First-principles data

formula  case  theory  remark  result
splitting of CHOH* into co-products CH* and OH* on the (111) face of molybdenum  -  harmonic transition-state theory on optB88-vdW//rev-vdW-DF2  the same calculation in rev-vdW-DF2 missed its lab check on barriers  decadic logarithm of the forward rate coefficient in s⁻¹ at 200 °C 11.6; decadic logarithm of the forward rate coefficient in s⁻¹ at 300 °C 11.9; decadic logarithm of the forward rate coefficient in s⁻¹ at 400 °C 12.2; log10 of the reverse rate constant in s⁻¹ at 300 °C, per site at unit coverages -4.2
RuH(ad) + H(ad) → Ru(ad) + H2(ad) on Ru(0001)  -  harmonic transition-state theory on rev-vdW-DF2  this method missed its lab check on barriers  base-10 logarithm of the per-site forward rate constant in s⁻¹ at 200 °C and unit coverages 7.9; base-10 logarithm of the per-site forward rate constant in s⁻¹ at 300 °C and unit coverages 9.1; base-10 logarithm of the per-site forward rate constant in s⁻¹ at 400 °C and unit coverages 9.9; log10 of the reverse rate constant in s⁻¹ at 300 °C, per site at unit coverages 12.7
the reaction CHCCHC* → CCHCC* + H* on Co(0001)  -  harmonic transition-state theory on rev-vdW-DF2  this method missed its lab check on barriers  decadic logarithm of the forward rate coefficient in s⁻¹ at 200 °C 2.4; decadic logarithm of the forward rate coefficient in s⁻¹ at 300 °C 4.4; decadic logarithm of the forward rate coefficient in s⁻¹ at 400 °C 5.8; log10 of the reverse rate constant in s⁻¹ at 300 °C, per site at unit coverages 6.7
*CH2CHC + *O → *CHCHC + *OH on Ir(111)  -  harmonic transition-state theory on r2SCAN+rVV10//rev-vdW-DF2  the same calculation in rev-vdW-DF2 missed its lab check on barriers  base-10 logarithm of the per-site forward rate constant in s⁻¹ at 200 °C and unit coverages -1.2; base-10 logarithm of the per-site forward rate constant in s⁻¹ at 300 °C and unit coverages 1.3; base-10 logarithm of the per-site forward rate constant in s⁻¹ at 400 °C and unit coverages 3.1; log10 of the reverse rate constant in s⁻¹ at 300 °C, per site at unit coverages 3.5
Al–Cl bond scission on Al-terminated θ-CuAl2(001) (Al(N(CH3)2)3Cl* → Al(N(CH3)2)3* + Cl*)  -  harmonic transition-state theory on r2SCAN+rVV10//rev-vdW-DF2  the same calculation in rev-vdW-DF2 missed its lab check on barriers  decadic logarithm of the forward rate coefficient in s⁻¹ at 200 °C 2.9; decadic logarithm of the forward rate coefficient in s⁻¹ at 300 °C 4.8; decadic logarithm of the forward rate coefficient in s⁻¹ at 400 °C 6.2; log10 of the reverse rate constant in s⁻¹ at 300 °C, per site at unit coverages 5.9
CH3CO* → CH3C* + O* step on an Rh(111) surface pre-dosed with 6.0 CH3C per nm²  slab cell with a surface area of 1.01 nm²  harmonic transition-state theory on rev-vdW-DF2  this method missed its lab check on clean surfaces' barriers  decadic logarithm of the forward rate coefficient in s⁻¹ at 200 °C -5.0; decadic logarithm of the forward rate coefficient in s⁻¹ at 300 °C -1.9; decadic logarithm of the forward rate coefficient in s⁻¹ at 400 °C 0.3; log10 of the reverse rate constant in s⁻¹ at 300 °C, per site at unit coverages -1.4
loss of one H atom from adsorbed CoHCl to the Al/Co-terminated CoAl(110) surface, leaving CoCl* and H*  -  harmonic transition-state theory on RPBE//rev-vdW-DF2  the program warned about an electronic state  decadic logarithm of the forward rate coefficient in s⁻¹ at 200 °C 13.0; decadic logarithm of the forward rate coefficient in s⁻¹ at 300 °C 13.1; decadic logarithm of the forward rate coefficient in s⁻¹ at 400 °C 13.1; log10 of the reverse rate constant in s⁻¹ at 300 °C, per site at unit coverages 10.0
reaction H2* + Cl* → HCl* + H* on Mo/Si-terminated tetragonal MoSi2(110)  -  harmonic transition-state theory on optB88-vdW//rev-vdW-DF2  the same calculation in rev-vdW-DF2 missed its lab check on barriers  base-10 logarithm of the per-site forward rate constant in s⁻¹ at 200 °C and unit coverages -1.6; base-10 logarithm of the per-site forward rate constant in s⁻¹ at 300 °C and unit coverages 0.8; base-10 logarithm of the per-site forward rate constant in s⁻¹ at 400 °C and unit coverages 2.5; log10 of the reverse rate constant in s⁻¹ at 300 °C, per site at unit coverages 11.6
*SiIN(C(CH3)(NCH3))(CH3) → *Me-amd + *SiI on CoSi2(111) (Si-term.)  Me-amd: N,N'-dimethylacetamidinate  harmonic transition-state theory on r2SCAN+rVV10//rev-vdW-DF2  the same calculation in rev-vdW-DF2 missed its lab check on barriers  decadic logarithm of the forward rate coefficient in s⁻¹ at 200 °C 0.7; decadic logarithm of the forward rate coefficient in s⁻¹ at 300 °C 2.7; decadic logarithm of the forward rate coefficient in s⁻¹ at 400 °C 4.2; log10 of the reverse rate constant in s⁻¹ at 300 °C, per site at unit coverages 1.8
reaction TiCp2* + H* → Ti(Cp)* + CpH* on Si-terminated C54-TiSi2(111)  -  harmonic transition-state theory on optB88-vdW//rev-vdW-DF2  the same calculation in rev-vdW-DF2 missed its lab check on barriers; the saddle is only one stage's, and another may be higher; DFT didn't follow the whole path  base-10 logarithm of the per-site forward rate constant in s⁻¹ at 200 °C and unit coverages -3.9; base-10 logarithm of the per-site forward rate constant in s⁻¹ at 300 °C and unit coverages -1.1; base-10 logarithm of the per-site forward rate constant in s⁻¹ at 400 °C and unit coverages 0.9; log10 of the reverse rate constant in s⁻¹ at 300 °C, per site at unit coverages -4.7
the reaction TaCp(CO)4* + H* → Ta(CO)4* + CpH* on Al-terminated Al3Ta(110)  -  harmonic transition-state theory on rev-vdW-DF2  this method missed its lab check on barriers; the surface itself rearranges; only an estimate, as no saddle converged  base-10 logarithm of the per-site forward rate constant in s⁻¹ at 200 °C and unit coverages -5.5; base-10 logarithm of the per-site forward rate constant in s⁻¹ at 300 °C and unit coverages -2.1; base-10 logarithm of the per-site forward rate constant in s⁻¹ at 400 °C and unit coverages 0.3; log10 of the reverse rate constant in s⁻¹ at 300 °C, per site at unit coverages -9.9
fragmentation of the cyclic adsorbate C(CH2CH3)(SiCl)CHCHCHCH into ethyl-Cp and SiCl adspecies on the nickel/silicon-terminated (111) facet of NiSi  -  harmonic transition-state theory on optB88-vdW//rev-vdW-DF2  the same calculation in rev-vdW-DF2 missed its lab check on barriers; the surface itself rearranges  decadic logarithm of the forward rate coefficient in s⁻¹ at 200 °C 6.6; decadic logarithm of the forward rate coefficient in s⁻¹ at 300 °C 7.8; decadic logarithm of the forward rate coefficient in s⁻¹ at 400 °C 8.7